Simulation summary

formula, symmetry, case, method, remark, result
AlGaN2, "P4/mmm, tetragonal", (001) plane strained biaxially by +0.8%, SevenNet-0 (machine-learned potential), -, elastic strain energy 0.876 meV atom⁻¹; half-trace of the in-plane stress tensor (compression negative) 1.984 GPa
SnSi7, "P-43m, cubic", (001) plane strained biaxially by +1%, AM05, -, elastic strain energy 1.907 meV atom⁻¹; half-trace of the in-plane stress tensor (compression negative) 1.425 GPa
cubic WO3, -, "biaxially strained by +2% in the (001) plane, cell otherwise fixed", PET-OMAD-S (machine-learned potential), -, elastic strain energy 21.10 meV atom⁻¹; half-trace of the in-plane stress tensor (compression negative) 11.61 GPa
Zr2LaCsO6, "Amm2, orthorhombic", -3% strain applied along the [010] axis, SevenNet-l3i5 (machine-learned potential), -, elastic strain energy 8.529 meV atom⁻¹; uniaxial stress (tension positive) -5.968 GPa
cubic diamond (C), -, (001) plane strained biaxially by +2%, CHGNet 0.3.0 (machine-learned potential), -, elastic strain energy 9.375 meV atom⁻¹; half-trace of the in-plane stress tensor (compression negative) 13.56 GPa
NiCoFe2, "P-6m2, hexagonal", (11-20) plane strained biaxially by +1%, PET-OMat-S (machine-learned potential), -, elastic strain energy 2.348 meV atom⁻¹; half-trace of the in-plane stress tensor (compression negative) 3.490 GPa
LiAlW2O8, P2, -0.75% biaxial strain in the (100) plane, PBE, -, elastic strain energy 1.221 meV atom⁻¹; half-trace of the in-plane stress tensor (compression negative) -2.129 GPa
CuPt-ordered AlGaAs2, "R3m, rhombohedral", +1.5% strain applied along the [1-100] axis, PBE, -, elastic strain energy 1.693 meV atom⁻¹; uniaxial stress (tension positive) 1.546 GPa
GaIn2P3, "Imm2, orthorhombic", [010]–[100] shear strain: +1.12%, PET-MAD-S 1.6 (machine-learned potential), -, elastic strain energy 0.243 meV atom⁻¹; tangential stress 0.274 GPa
Ge5Si3, "P3m1, trigonal", +1% strain applied along the [11-20] axis, PBE, -, elastic strain energy 0.936 meV atom⁻¹; uniaxial stress (tension positive) 1.327 GPa
GaCuSi, "P4/nmm, tetragonal", (001) plane strained biaxially by -1.5%, PET-MAD-S 1.6 (machine-learned potential), -, elastic strain energy 1.709 meV atom⁻¹; half-trace of the in-plane stress tensor (compression negative) -1.156 GPa
Sn3Ge3N8, "Pm, monoclinic", (001) plane strained biaxially by -1%, PET-OMat-S+D3(BJ) (machine-learned potential), -, elastic strain energy 1.740 meV atom⁻¹; half-trace of the in-plane stress tensor (compression negative) -2.037 GPa
ZrHfO4, "P-4m2, tetragonal", (110) plane strained biaxially by +0.8%, PBE, -, elastic strain energy 1.501 meV atom⁻¹; half-trace of the in-plane stress tensor (compression negative) 2.819 GPa
VHf3CN3, "I4mm, tetragonal", "biaxially strained by +1% in the (001) plane, cell otherwise fixed", PET-OMat-S (machine-learned potential), -, elastic strain energy 4.308 meV atom⁻¹; half-trace of the in-plane stress tensor (compression negative) 5.913 GPa
wurtzite ZnO, -, +1.5% strain applied along the [11-20] axis, PBE+D3, -, elastic strain energy 1.030 meV atom⁻¹; uniaxial stress (tension positive) 1.712 GPa
GeSi2N4, P21/m, "+2% biaxial strain in the (001) plane, other dimensions held", SevenNet-0 (machine-learned potential), -, elastic strain energy 12.93 meV atom⁻¹; half-trace of the in-plane stress tensor (compression negative) 8.838 GPa
B2 AlPd, Pm-3m, -0.8% uniaxial strain along [110], PET-OMAD-S (machine-learned potential), -, elastic strain energy 0.436 meV atom⁻¹; uniaxial stress (tension positive) -1.200 GPa
BaCaTi2O6, Amm2, +1% biaxial strain in the (001) plane, PET-OMAD-S (machine-learned potential), -, elastic strain energy 2.510 meV atom⁻¹; half-trace of the in-plane stress tensor (compression negative) 3.279 GPa
ZnMgO2, "P4/mmm, tetragonal", "biaxially strained by -2.25% in the (100) plane, cell otherwise fixed", rigid-ion Morse (force field), -, elastic strain energy 13.53 meV atom⁻¹; half-trace of the in-plane stress tensor (compression negative) -11.00 GPa
LiInO2, I41/amd, +1% uniaxial strain along [001], PBE, -, elastic strain energy 0.199 meV atom⁻¹; uniaxial stress (tension positive) 0.505 GPa
alpha-Sn2P2O7, P21/c, -1.5% biaxial strain in the (001) plane, PET-OMat-S (machine-learned potential), -, elastic strain energy 1.597 meV atom⁻¹; half-trace of the in-plane stress tensor (compression negative) -1.075 GPa
CdZn2O3, Imm2, -0.75% biaxial strain in the (001) plane, PBEsol, -, elastic strain energy 0.360 meV atom⁻¹; half-trace of the in-plane stress tensor (compression negative) -0.588 GPa
Al2GaN3, "P3m1, trigonal", +1% strain applied along the [0001] axis, SevenNet-0 (machine-learned potential), -, elastic strain energy 1.186 meV atom⁻¹; uniaxial stress (tension positive) 3.473 GPa
TaTiGe2Si2, "F222, orthorhombic", -1.5% strain applied along the [100] axis, PET-OMat-S (machine-learned potential), -, elastic strain energy 2.746 meV atom⁻¹; uniaxial stress (tension positive) -3.910 GPa
W5Ti2, "Fmmm, orthorhombic", "ε = +1.5% along [001], all other strain components zero", PET-MAD-S 1.6 (machine-learned potential), -, elastic strain energy 3.229 meV atom⁻¹; uniaxial stress (tension positive) 4.238 GPa
Cu3Co2, "R-3m, rhombohedral", (0001) plane strained biaxially by -3%, PBEsol, doubtful, elastic strain energy 28.93 meV atom⁻¹
SnSi4C2Ge3, "Cm, monoclinic", "ε = +2% along [001], all other strain components zero", PET-OMat-S (machine-learned potential), -, elastic strain energy 4.453 meV atom⁻¹; uniaxial stress (tension positive) 4.053 GPa
In2ScYN4, "Cm, monoclinic", (100) plane strained biaxially by +2%, LDA, -, elastic strain energy 11.95 meV atom⁻¹; half-trace of the in-plane stress tensor (compression negative) 7.462 GPa
4H-Ge, "P6_3/mmc, hexagonal", (0001) plane strained biaxially by +4.5%, r²SCAN, -, elastic strain energy 44.58 meV atom⁻¹; half-trace of the in-plane stress tensor (compression negative) 6.345 GPa
Ni2GeSi, "Pmm2, orthorhombic", +0.8% strain applied along the [001] axis, PBEsol, doubtful, elastic strain energy 0.545 meV atom⁻¹
CdTeMoO6, "P-42_1m, tetragonal", (001) plane strained biaxially by -1.2%, PBE+D3(BJ), -, elastic strain energy 2.515 meV atom⁻¹; half-trace of the in-plane stress tensor (compression negative) -2.156 GPa
B4 MgS, -, (0001) plane strained biaxially by +0.8%, PBE, -, elastic strain energy 0.721 meV atom⁻¹; half-trace of the in-plane stress tensor (compression negative) 0.721 GPa